First-principles data

According to PBEsol on HSE06 geometries, W_Hf–V_O in monoclinic HfO₂ (charge +1, spin 1/2, on the O site with 4 Hf at a mean 2.20 Å, about C1 symmetry, nucleus: Hf with 7 O at 2.03 to 2.25 Å, 3.34 Å from the atom with the most spin) has a net spin on the atom (in its Voronoi cell) of 0.002 electrons. According to r2SCAN on HSE06 geometries, P_C–Ti_Si in 4H-SiC (4H polytype, charge 0, spin 1/2, on the quasi-cubic site of C and the quasi-cubic site of Si, about Cs symmetry, nucleus: Ti with 4 C at 1.97 to 2.40 Å, 1 P at 2.36 Å and 1 Si at 2.63 Å, part of the defect and with the most spin) (remark: not fully relaxed) has a net spin on the atom (in its Voronoi cell) of 0.644 electrons.